slab model of the orthorhombic Pca21 HfO2 (111) surface (free-standing, 8 cation layers), polar c axis, 45 Å² surface cell with 4 H2O adsorbed per face and 1 H⁺ moved from the P+ face to the P− face by one-shot HSE06 on r²SCAN+rVV10 orbitals and geometries (remark: not checked against measurements; the lowest empty level may be a vacuum state; some molecules are loosely bound and turn easily; sensitive to the arrangement of H; the k-mesh can miss a band edge) -> electron affinity (polarization's positive face) 1.74 eV, electron affinity (polarization's negative face) 0.55 eV, computed band gap (counting any surface states) 5.2 eV
free-standing (111) slab of monoclinic (P21/c) ZrO2 with 5 cation layers, 49 Å² surface cell, 6 H2O added to each of the top and bottom faces by one-shot HSE06 on r²SCAN+rVV10 orbitals and geometries (remark: not checked against measurements; some molecules are loosely bound and turn easily; sensitive to the arrangement of H; the k-mesh can miss a band edge) -> electron affinity (from the bulk band edge, mean of both faces) 1.60 eV
a free-standing (112) film of 8 cation layers cut from tetragonal (P42/nmc) Hf0.5Zr0.5O2, indexed on a 3.6 × 3.6 × 5.2 Å cell, Hf and Zr in alternate planes, with 3 × (O added as a peroxide) on each face per 37 Å² cell by one-shot HSE06 on r²SCAN+rVV10 orbitals and geometries (remark: not checked against measurements; it may have no barrier to the lower form; only metastable; the k-mesh can miss a band edge) -> electron affinity (from the bulk band edge, face with the higher vacuum level) 3.53 eV, electron affinity (from the bulk band edge, face with the lower vacuum level) 3.28 eV
a free-standing (010) film of 4 cation layers cut from brookite (Pbca) TiO2, indexed on a 9.2 × 5.4 × 5.1 Å cell, bare by one-shot HSE06 on r²SCAN+rVV10 orbitals and geometries (remark: not checked against measurements; one-shot gaps come out too wide in this compound; the k-mesh can miss a band edge) -> electron affinity (mean of both faces) 3.50 eV, computed band gap (counting any surface states) 4.9 eV